Computed values

amorphous InGaZnO4 with 6.9 OH per nm², O atom (in Cl2HOZr; bonded to H and Zr, and to In of the surface) of the adsorbed product of the step O-ZrCl3* + H2O → O-ZrCl2(OH)* + HCl (earlier: ZrCl4 binds at O-H and loses Cl as HCl), coverage 0.86 per nm²; r2SCAN ΔSCF on r2SCAN+rVV10 geometries (remark: not checked against measurements; one small patch, and a learned potential made the glass; the surface is metastable, as it has a lower form; the product may have lower forms); O 1s core-level shift with respect to O bound to 2 H atoms in gaseous H2O -3.72 eV; O 1s binding-energy shift excluding final-state relaxation, relative to O coordinated to 2 H in gaseous H2O -0.49 eV; O 1s BE shift due to final-state effects, referenced to O with 2 bonded H neighbors in H2O vapor -3.23 eV
monoclinic HfO2 in P21/c, no. 14, (Zr_{Hf}–Va_{O}) defect complex, charge +2, on the O site with 3 Hf at 2.04 to 2.14 Å, atom: O with 2 Hf at 2.03 to 2.15 Å and 1 Zr at 2.12 Å, 2.1 Å from the defect; PBEsol ΔSCF on r2SCAN geometries (remark: such values missed their lab check); oxygen 1s core-electron binding energy minus its value at the same site in the defect-free lattice 0.63 eV; O 1s core-level shift with respect to the site-averaged pristine bulk value 0.39 eV